Computed values

According to vdW-DF-cx, Hf3S4Se2 (space group P3m1) (remark: doubtful: it includes the strain energy of another functional's geometry) has a relative energy vs. the P$\bar{3}$m1 ordering with 17% heteroatomic pairs of -3.325 meV atom⁻¹.